1. Ni2MnAlC (No. 123): PET-OMat-S (machine-learned potential) formation enthalpy -0.25 eV per atom
2. PtLuC2 (No. 129), at the lattice parameters of LuNiC2: DFT (r2SCAN) mean NN distance 1.759 angstrom, average Pt-site bond length (4 nearest neighbors) 2.198 angstrom
3. In3PAs2 (No. 6), Pm site ordering, fraction of unlike pairs = 50%: DFT (r2SCAN) mean atomic volume 27.5 Å^3/atom
4. Ga3Al3AgSr (No. 99), -1.5% biaxial strain parallel to (100), zero out-of-plane strain: optB88-vdW electronic density of states near the Fermi level (within about 0.2 eV) 0.234 states/eV per atom